Calculations on substitutional Cu on the Ni site at the Σ7(321)[-111] symmetric tilt grain boundary in CsCl-type NiAl (areal solute density 1.09 atoms/nm²) with r2SCAN + Landauer transport (remark: this method missed its lab check on pure metals' clean boundaries; may not be converged) yield a solute-induced increase in specific grain boundary resistance of 0.017 fΩ m², an ASR (area-specific resistance) of 0.756 fΩ m², a mean reflection coefficient for electrons of 44.1 % and an areal Landauer conductance of 0.5833 ×10¹⁵ S/m².
Calculations on a Sb dopant on a Mg site (SbMg) in cubic MgZn7Se8 (space group F-43m, no. 216) (ordered alloy, under the most favorable growth conditions for the defect, Δμ_Sb = 0 eV and Δμ_Mg = -2.46 eV relative to the elemental phases) with r2SCAN with HSE06 band edges (remark: not checked against measurements) yield a formation energy in the +2 charge state with the Fermi level at the valence band maximum of -0.26 eV, a formation energy in the +1 charge state with the Fermi level at the valence band maximum of 0.26 eV, a formation energy in the 0 charge state with the Fermi level at the valence band maximum of 2.26 eV, a formation energy in the -1 charge state with the Fermi level at the valence band maximum of 4.79 eV and an energy of defect formation with the Fermi level at the gap centre of 1.51 eV.
Calculations on zinc blende AlN with Ca on 25% of the cation sites and Ge on 25% of the cation sites (stress-free, one quasi-random Al24Ca12Ge12N48 cell) with DFT-PBEsol (remark: not checked against measurements) yield an energy relative to the wurtzite phase of 91.1 meV per formula unit.
Calculations on vacancy-compensated Pr-doped Pca2₁ Hf0.5Zr0.5O2, Pr on 18.8% of cation sites and vacancies on 4.69% of O sites (cell and ions relaxed to zero stress, single Hf13Zr13Pr6O61 SQS cell, single-domain state, 1 along the long axis, 3 along P measured from the fluorite phase) with r2SCAN+rVV10 (remark: not checked against measurements; the polar phase is strongly distorted) yield a second-order elastic constant C44 of 69 GPa, a second-order elastic constant C55 of 59 GPa and a second-order elastic constant C66 of 78 GPa.
With HSE06-D3(BJ)//r2SCAN+rVV10, we obtain for the reaction HfH2* + F* + H2(g) → HfH3* + HF(g) at a top Hf atom (originally bonded to 6 F) on amorphous HfOF2 (a-HfOF2) (surface unit cell of 1.39 nm²) (remark: not checked against measurements; one site of one small amorphous model) a reaction energy of ligand uptake of 1.26 eV.
Calculations on a Hf dopant on a Si site (HfSi) in β-Si3N4 (charge state -2, free-carrier scattering neglected, defect concentration 1 × 10²⁰ cm⁻³, directionally averaged) with HSE06 (partly with r2SCAN force constants) + T-matrix and Boltzmann transport (remark: the same calculation in r2SCAN missed its lab check on dopants that give free carriers; the defect's scattering is probably a little low; this method makes the pure crystal's conductivity far too high; a defect's relative effect may be much too large) yield a phonon thermal conductivity degradation (T = 300 K) of 77 %.
With PBE0-D3(BJ) on r2SCAN+rVV10 geometries, we obtain for one triplet O2 molecule in amorphous Y2Si2O7 (at one cell's lowest site, centred 2.42 Å from the nearest atom of the undisturbed glass, closest contact O to O 2.53 Å) (remark: not checked against measurements; a learned potential made the glass; the search can miss sites where the gas takes an electron or reacts) a solution energy (relative to the free gas, negative if bound) of 0.46 eV.
With rev-vdW-DF2, we obtain for C2H4* on Rh(100) (1.16 nm² surface supercell) an eΦ at an adsorbate coverage of 6.0 per nm² of 4.23 eV, a mean atoms-in-molecules (Bader) net charge per adsorbate at 6.0 per square nanometre of -0.19 e, an eΦ at an adsorbate coverage of 6.9 per nm² of 4.25 eV and a mean atoms-in-molecules (Bader) net charge per adsorbate at 6.9 per square nanometre of -0.19 e.
With ωB97M-V//r2SCAN+rVV10, we obtain for the ligand transfer F* + SiH2Cl2 → Cl* + SiH2FCl, which hands Cl to a top Zn atom (originally bonded to 4 F and 1 O) on (10-10) surface of fluorinated wurtzite-type ZnO, 11.9 F atoms/nm² (surface unit cell of 1.34 nm²) (remark: not checked against measurements; the surface is metastable, as it has a lower form) an E_ads before reaction (negative = bound) of -0.54 eV, an energy of the separated products relative to the separated reactants of -0.98 eV, an energy of reaction from the isolated reactants to the adsorbed products, without desorption of -1.58 eV and an E_des of the gaseous product of 0.61 eV.
With TASK on r2SCAN+rVV10 geometries, we obtain for a shorted metal-ferroelectric-metal structure of Pca2_1 Hf0.5Zr0.5O2(001) with Mo(110) as top and bottom electrodes (8 cation planes thick, ordered alloy, bcc Mo strained to fit the film, abrupt single-domain model, polarization counted from cubic fluorite, with 1/2 O removed for each outermost cation at its top interface, at the top electrode) (remark: the same calculation in r2SCAN+rVV10 missed its lab check; includes any change in the interface's bonding) an n-type Schottky barrier for P away from the electrode relative to P toward it of 0.44 eV.
Calculations on the reaction Ru(dmbd)(CO)3* → Ru(CO)3* + dmbd* on Al-terminated RuAl(100) precovered with 6.2 CH3 per nm² (1.61 nm² cell, dmbd: 2,3-dimethylbutadiene) with harmonic transition-state theory on RPBE//rev-vdW-DF2 (remark: a lower path may have been missed; DFT didn't follow the whole path; may be too fast, as any rise to the separated fragments isn't counted) yield a base-10 logarithm of the reaction probability per incident gas molecule at 300 °C, if not blocked by the layer of -31.8.
With r2SCAN+rVV10//rev-vdW-DF2, we obtain for the reaction Zr(MeCp)2(CH3)* → Zr(MeCp)(CH3)* + (MeCp)* on Al-terminated D023-ZrAl3(110) (remark: this method puts whole depositions too far uphill) a ΔE_rxn (species adsorbed separately) of -0.44 eV.
Calculations on the transition state in the aqueous cleavage of the Si-H bond of Si(SiH3)(OH)2-H (a cluster model of silicon) by acid hydrolysis with H3O⁺ (3 further explicit waters, etchant at 1 mol/L, direct path with no adduct; at this point: Si-O forms, Si-H breaks and 2 H transfers) with ωB97M-V/SMD//B3LYP-D4 yield a Si-H Wiberg bond order (bond to the leaving group) of 0.39, an IAO charge on the central Si atom of 1.39 e, a q_IAO(leaving H) of -0.26 e and a forming-bond Si–O Wiberg index of 0.40.
With RPBE ΔSCF on r2SCAN+rVV10 geometries, we obtain for a surface Co atom (bonded to 9 Co, and to Mo of the adsorbate; 0.1 Å below the adsorbate-free surface's top heavy atom) beside the adsorbed product of the step MoO2Cl2 → MoO2Cl* + Cl* on adsorbate-free Co(0001) (adsorption density 1.19 nm⁻²) (remark: its lab check passed, but had no case like this; its calibration, in a metal, may not carry over; the product may have lower forms; about the mean of a spin-split line) an E_B(Co 2p3/2) (E_F = 0, calibrated to one experimental line) of 778.47 eV.
Calculations on a polar Pca2_1 Hf0.5Zr0.5O2(001) slab between the N faces of two HfN(111) electrodes shorted together (8-cation-layer ordered-alloy film, NaCl-type HfN coherently strained to it, single domain, atomically abrupt interfaces, cubic fluorite as the polarization reference) with spin-polarized r2SCAN+rVV10 on geometries relaxed without spin (remark: the same calculation in r2SCAN+rVV10 missed its lab check; the electrode is strained by up to 5.3%; an electrode reconstructed; sensitive to spin; includes any change in the interface's bonding) yield an n-type Schottky barrier for P away from the electrode relative to P toward it of 0.68 eV.
With DD-r2SCAN, we obtain for the C-Sc pair (CO–ScHf) in monoclinic HfO2 (minimum-energy configuration at every charge state) (remark: its two charges lie on unlike sites or axes; not checked against measurements) a (3+/2+) CTL above the VBM of 3.02 eV, a pressure coefficient of the (+3/+2) transition level relative to the valence band maximum of -39 meV/GPa and a pressure dependence of the (+3/+2) level depth below E_C, d(E_C − E_T)/dP of 47 meV/GPa.
With DD-r2SCAN, we obtain for the Al-vacancy pair (AlY–VY) in C-type Y2O3 (minimum-energy configuration at every charge state) (remark: not checked against measurements) a relaxation volume of the defect with charge -3, electron chemical potential at the VBM of 4.6 Å³, a relaxation volume in charge state -3 with the Fermi level at the conduction band minimum of -9.5 Å³, a minimum dE_f/dε over defect orientations for biaxial tensile strain in the (001) plane, q = -3, E_F at the VBM of -132 meV/%, an upper bound over defect orientations of the formation energy change per unit tensile biaxial strain in the (001) plane, charge -3, Fermi level at VBM of 18 meV/%, a minimum ∂E_form/∂ε over orientations, uniaxial tension along [110] with lateral relaxation, charge state -3, Fermi level at E_v of -138 meV/% and a formation energy change per unit tensile strain under [110] uniaxial stress, highest value over orientations, q = -3, E_F at the valence band maximum of 98 meV/%.
With LC-ωPBE-D3(BJ)/SMD//B3LYP-D4, we obtain for aqueous-phase silicon–nitrogen bond scission by H2F3⁻ in silicon oxynitride modeled as the Si(OSiH3)2(NH2)-NHSiH3 cluster (3 added explicit waters, c(etchant) = 1 mol/L, along the associative path) (remark: this method missed its lab check) a ΔG(isolated reactants → Si–N cleavage TS4) at 25 °C of -27.7 kJ/mol and a ΔG(separated reactants → product complex) at 25 °C of -89.8 kJ/mol.
With DFT-PBEsol, we obtain for the band of the Si-O stretch of OH bonded to Si (3 modes per cell) at the reacting site before the step O-H* + Si(nPr)(OMe)3 → O-Si(nPr)(OMe)2* + MeOH on amorphous SiO2 with a surface OH density of 4.1 nm⁻² (1.5 nm² supercell) (remark: such values missed their lab check in r2SCAN+rVV10; one small patch, and a learned potential made the glass; less sure, as it couples to atoms that were held) a harmonic band position averaged over modes with intensities as weights of 928 cm⁻¹.
Calculations on the reaction Ru(cymene)(tmm)* → Ru(CH2C(CH)CH2)(cymene)* + H* on Ru(0001) precovered with 1.9 tmm per nm² (1.59 nm² cell, cymene: p-cymene, tmm: trimethylenemethane) with harmonic transition-state theory on rev-vdW-DF2 (remark: this method missed its lab check on clean surfaces' barriers; the barrier may be too low, as DFT didn't follow the whole path; any barrier to entering the layer is left out; may be too fast, as any rise to the separated fragments isn't counted) yield a base-10 logarithm of the reaction probability per incident gas molecule at 300 °C, if not blocked by the layer of -0.1.
With ωB97M-V/SMD//B3LYP-D4 with no outer waters, we obtain for [Zr(C6H5O)(OH)3(H2O)2](aq) (distorted octahedral, singlet, ligand bound by 1 phenolic O; ligand, in any protonation state: phenolate) a Zr–ligand phenolic O Wiberg bond index of 0.69, a lowest Zr–hydroxide bond order (Wiberg) of 0.81, a maximum zirconium–hydroxide bond order (Wiberg) of 0.83 and a Zr–O(H2O) WBI of 0.26.
Calculations on a native Te interstitial (Te_i) in zinc-blende CdTe (space group F-43m, no. 216) (total magnetic moment 1 μB for q = +1 and 0 μB for q = 0) with hybrid DFT (HSE06) (remark: such values missed their lab check) yield a reorganization energy in charge state +1, from the optimized geometry of charge state 0 of 0.25 eV, a Huang–Rhys factor for lattice relaxation after the charge-state change 0 → +1, evaluated in charge state +1 of 55, an effective harmonic phonon energy of the q = +1 potential energy curve in the +1/0 configuration coordinate diagram of 4 meV, a reorganization energy in charge state 0, from the optimized geometry of charge state +1 of 0.29 eV, a Huang–Rhys factor for lattice relaxation after the charge-state change +1 → 0, evaluated in charge state 0 of 34 and an effective harmonic phonon energy of the q = 0 potential energy curve in the +1/0 configuration coordinate diagram of 8 meV.
Calculations on C6H6 adsorbed on Si-terminated Mo3Si(110) precovered with 17.7 Si per nm² (1.35 nm² cell) with rev-vdW-DF2 (remark: the search may have missed a lower arrangement of the layer) yield a C–C bond length in the adsorbate of 1.40 Å.
With binary-encounter-Bethe (BEB) theory on Hartree-Fock orbitals with an ωB97M-V threshold, we obtain for gaseous Li(OAc) (name: (acetato)lithium) (remark: this method missed its lab check) a maximum of the total ionization cross section σ_ion(E) for electron collisions of 8.75 Å².